Simulation summary

Crystal, Theory, Vertical position of Hf above the clean surface's outermost atoms [angstrom], Displacement Δr of Hf from its nominal lattice site [angstrom], Shortest d(Hf–Ru) [angstrom], Shortest d(Hf–Al) [angstrom], net charge on hafnium (Bader partitioning) [e], Maximum displacement of the host atoms [angstrom]
Al/Ru-terminated (110) face of RuAl with one hafnium atom substituted at a top-layer aluminum site, rev-vdW-DF2, 0.14, 0.14, 2.65, 3.03, 1.26, 0.08